DFT results

DFT (r2SCAN) predicts that Sb migration by the interstitial mechanism in θ-Al2O3 (C2/m) (path: the lowest for long-range travel along one line, charge -1) (remark: not checked against measurements) has an E_m(ΔV/V_0 = -1.5%, hydrostatic strain) of 0.386 eV, an E_m(ΔV/V_0 = +1.5%, hydrostatic strain) of 0.258 eV, an activation energy for migration under -2% biaxial strain in the (001) plane of 0.367 eV, an activation energy for migration under +2% biaxial strain in the (001) plane of 0.334 eV, a migration barrier E_m, uniaxially stressed along [100] to -1% strain of 0.322 eV and a migration barrier E_m, uniaxially stressed along [100] to +1% strain of 0.317 eV. DFT (r2SCAN) gives Ca_{i} migration in hexagonal La2O3 (P-3m1) (path: the lowest for long-range travel within one plane, charge +2) (remark: not checked against measurements) an E_m(ΔV/V_0 = -1.5%, hydrostatic strain) of 1.840 eV, an E_m(ΔV/V_0 = +1.5%, hydrostatic strain) of 1.413 eV, an activation energy for migration under -2% biaxial strain in the (001) plane of 1.095 eV, a migration energy at -1% strain under uniaxial stress along [100], most favorable orientation of 1.546 eV and a migration energy at +1% strain under uniaxial stress along [100], most favorable orientation of 1.623 eV.